Within PET-OMat, harmonic, on a structure that the potential relaxed and DFT didn't, ErNi2ScO5 (P-1) is found to have a wavenumber of the lowest-lying q = 0 optical phonon computed with an ML potential (negative for an unstable mode) of 43 cm-1, a maximum phonon frequency at Γ from a machine-learned interatomic potential (no NAC) of 622 cm-1, a lowest phonon frequency at cell-doubling wavevectors from a machine-learning potential (negative if imaginary) of 22 cm-1, a frequency of the most unstable phonon mode with a machine-learned interatomic potential (negative, or 0 if all modes are stable) of 0 cm-1, a phonon ω_max (MLIP) of 648 cm-1 and a MLIP-predicted mean phonon wavenumber of 315 cm-1. BaMnSc2S5 (Pnnm) was studied in PET-OMat, harmonic, on a structure that the potential relaxed and DFT didn't, where its wavenumber of the lowest-lying q = 0 optical phonon computed with an ML potential (negative for an unstable mode) equals 41 cm-1, its maximum phonon frequency at Γ from a machine-learned interatomic potential (no NAC) equals 363 cm-1, its lowest phonon frequency at cell-doubling wavevectors from a machine-learning potential (negative if imaginary) equals 28 cm-1, its frequency of the most unstable phonon mode with a machine-learned interatomic potential (negative, or 0 if all modes are stable) equals 0 cm-1, its phonon ω_max (MLIP) equals 365 cm-1 and its MLIP-predicted mean phonon wavenumber equals 189 cm-1. Within PET-MAD, harmonic, on a structure that the potential relaxed and DFT didn't, Ni2NbSi (P63/mmc) is found to have a wavenumber of the lowest-lying q = 0 optical phonon computed with an ML potential (negative for an unstable mode) of 133 cm-1, a maximum phonon frequency at Γ from a machine-learned interatomic potential (no NAC) of 382 cm-1, a lowest phonon frequency at cell-doubling wavevectors from a machine-learning potential (negative if imaginary) of 79 cm-1, a frequency of the most unstable phonon mode with a machine-learned interatomic potential (negative, or 0 if all modes are stable) of 0 cm-1, a phonon ω_max (MLIP) of 391 cm-1 and a MLIP-predicted mean phonon wavenumber of 214 cm-1.